Simulation summary

Q: What does SevenNet-0 (machine-learned potential) give for Hf3TiN3 (R3m)?
A: The frequency of the lowest Γ-point optical mode (negative values denote imaginary frequencies) is 59.06 cm^-1.